First-principles data

| Formula | Symmetry | Case | Theory | Remark | Result |
|---|---|---|---|---|---|
| Fe2Co5Ge | Pbam | (100) surface, 12.2 Å film | DFT-HSE06 | - | density of states within about 0.2 eV of the Fermi level 0.254 states/eV per atom; spin polarisation near the Fermi level -10.02 %; largest spin moment on one atom 3.344 μB |
| Au4 Cu2 Zn3 | - | (001) thin film, about 12 Å thick (on the ordered crystal's own axes), with Ag for the outermost Au | DFT-r2SCAN | - | density of states within about 0.2 eV of the Fermi level 0.262 states/eV per atom |
| Ag5 Sn1(010) surface | No. 65 | 18.1 Å film | DFT-r2SCAN | - | density of states within about 0.2 eV of the Fermi level 0.343 states/eV per atom |
| Fe1 Rh3 Sc4(100) surface | No. 139 | 6.7 Å film | DFT-PBEsol | - | density of states within about 0.2 eV of the Fermi level 0.876 states/eV per atom; spin polarisation near the Fermi level -31.65 %; largest spin moment on one atom 2.207 μB |
| B2 Co1 Fe2 Pt1(110) surface | No. 42 | 7.4 Å film | DFT-HSE06 | - | density of states within about 0.2 eV of the Fermi level 0.222 states/eV per atom; spin polarisation near the Fermi level 3.59 %; largest spin moment on one atom 3.217 μB |
| Al12Si | Im-3 | (001) surface, 11.4 Å film | DFT-HSE06 | - | density of states within about 0.2 eV of the Fermi level 0.335 states/eV per atom |
| Nb1 Pt3 Rh1 | - | (001) thin film, about 8 Å thick ({110} on the underlying tetragonal axes) | DFT-HSE06 | - | density of states within about 0.2 eV of the Fermi level 0.506 states/eV per atom |
| Mo1 Nb2 Zr1(110) surface | No. 123 | 9.1 Å film | DFT (LDA) | - | density of states within about 0.2 eV of the Fermi level 1.001 states/eV per atom |
| ordered Sn0.5Ge0.5 | No. 186 | - | DFT-PBEsol | - | density of states within about 0.2 eV of the Fermi level 0.043 states/eV per atom |
| Ta2Al | - | (101) film, about 10 Å thick | WC | - | density of states within about 0.2 eV of the Fermi level 0.837 states/eV per atom |
| Ir1 Ni5 | No. 38 | - | DFT-PBEsol | - | density of states within about 0.2 eV of the Fermi level 1.796 states/eV per atom; spin polarisation near the Fermi level -56.41 %; shear modulus (Hill average) 90.31 GPa; Young's modulus (Hill average) 241.3 GPa; largest spin moment on one atom 0.785 μB; Poisson's ratio (Hill average) 0.336 |
| P1 Rh3 Y1(100) surface | No. 107 | 7.9 Å film | r2SCAN+SOC | - | density of states within about 0.2 eV of the Fermi level 0.522 states/eV per atom |
| Al1 Mo6 Ti2(001) surface | No. 12 | 9.6 Å film | v2-sregTM | - | density of states within about 0.2 eV of the Fermi level 0.855 states/eV per atom |
| B2 GdAl | Pm-3m | (110) surface, 5.1 Å film | DFT-PBEsol | - | density of states within about 0.2 eV of the Fermi level 1.314 states/eV per atom; spin polarisation near the Fermi level -40.19 %; largest spin moment on one atom 6.864 μB |
| Fe2 Mg1(10-10) surface | No. 194 | 4.1 Å film | WC | - | density of states within about 0.2 eV of the Fermi level 1.079 states/eV per atom; spin polarisation near the Fermi level -51.03 %; largest spin moment on one atom 2.874 μB |
| Al1 La3 Zn2(110) surface | No. 123 | 10.4 Å film | HISS+SOC | - | density of states within about 0.2 eV of the Fermi level 0.723 states/eV per atom |
| Ni1 Si1 Ta1(10-11) surface | No. 166 | 6.6 Å film | MS-PBEl | - | density of states within about 0.2 eV of the Fermi level 0.851 states/eV per atom |
| Al2 Zr3(100) surface | No. 136 | 7.6 Å film | DFT-PBEsol | - | density of states within about 0.2 eV of the Fermi level 1.262 states/eV per atom |
| Co2 Se3 | - | (0001) thin film, about 10 Å thick, with Fe for the outermost Co | rVV10 | doubtful: the cells may differ in a second way, such as a distortion that only some of them made, so their differences needn't come from the stated change | density of states within about 0.2 eV of the Fermi level 0.588 states/eV per atom |
| Bi1 In1 Sn3(010) surface | No. 11 | 6.0 Å film | DFT-HSE06 | - | density of states within about 0.2 eV of the Fermi level 0.361 states/eV per atom |
| Au2 Bi2 Ge1(100) surface | No. 2 | 7.9 Å film | HSE12s | - | density of states within about 0.2 eV of the Fermi level 0.309 states/eV per atom |
| Cu2 Pd3 | No. 123 | - | SG4 | - | density of states within about 0.2 eV of the Fermi level 1.077 states/eV per atom |
| Ca3 In2 Mg3 | No. 189 | - | DFT-r2SCAN | - | density of states within about 0.2 eV of the Fermi level 0.538 states/eV per atom |
| Au2 Cu1(001) surface | No. 139 | 17.2 Å film | DFT-HSE06 | doubtful | density of states within about 0.2 eV of the Fermi level 0.253 states/eV per atom |